Simulation summary

Q: What does DFT-PBEsol give for SiO2 (C2) (element: Si) (remark: with PBEsol standing in)?
A: The largest silicon-29 shielding tensor span (σ33 − σ11) is 27 ppm.